Computed values

corundum-type In2S3, (10-10)-oriented surface, 3.8 Å thin film | PBEsol | conduction band minimum below the vacuum level 4.46 eV
Cs2Po5 (C2/m), (001) surface, 5.3 Å film | r2SCAN | conduction band minimum below the vacuum level 2.61 eV